Computed values

Calculations on the reaction Rh(CH2CHCHCH2)(Cp)* + H* → Rh(CH2CHCHCH2)* + CpH* on Rh(111) with r²SCAN+rVV10//rev-vdW-DF2 (remark: this method puts whole depositions too far uphill; the slab's lower magnetic state isn't used) yield a reaction energy with each species adsorbed separately of 0.03 eV.
With rev-vdW-DF2//r²SCAN+rVV10, we obtain for the reaction AcOH → OAc* + H* (by O-H scission; AcOH = acetic acid) on amorphous WO3 with 4.1 OH per nm² (a model of tungsten's native oxide) (1.46 nm² cell) (remark: not checked against measurements; one patch of a glass that a learned potential made) an adsorbed-product state energy with respect to the isolated reactants of -0.74 eV.